Computed values

| Compound | Space group | System | Method | WGP ER (λ = 197 nm) [dB] | TM transmittance of the wire-grid polarizer at 197 nm [%] |
|---|---|---|---|---|---|
| lead scandium antimonate | #146 | gap: HSE06, wavelength: 197, period: 102, width: 31, height: 153 | Meep, on r²SCAN with the gap of HSE06 | 43.5 | 26 |